Calculated properties

compound, system, theory, remark, "E_B(Ir 4f7/2) (E_F = 0, calibrated to one experimental line) [eV]", binding energy offset of the iridium 4f7/2 photoemission peak from the substrate's own peak [eV]
Ir(111)-(2×2) with 0.25 ML of O in fcc sites, "surface Ir atom (bonded to H and 9 Ir, and to Si of the adsorbate; 1.1 Å below the adsorbate-free surface's top heavy atom; one of 2 alike) beside reacted SiH3Cl (split into ClSi (on Ir and O), 2 × H (on Ir) and OH (with O from the slab, with no bond to the surface)), coverage 0.98 × 10¹⁴ cm⁻²", RPBE ΔSCF on r2SCAN+rVV10 geometries, "its lab check passed, but had no case like this; other products may be lower", 60.69, -0.12